First-principles data

LaAl3O6 [C2/c, #15], Sr_La, substitution level 1/4 by r2SCAN+D3(BJ) → ΔE_sub 4.05 eV